Computed values

Q: What does DFT-r2SCAN give for a Hf self-interstitial in monoclinic hafnium(IV) oxide (net spin moment: 0 μB for charge 0, 1 μB for charge -1) (remark: the host also self-traps holes; such energies were too low in their lab check)?
A: The vertical emission energy for radiative hole capture at charge state -1 is 3.75 eV.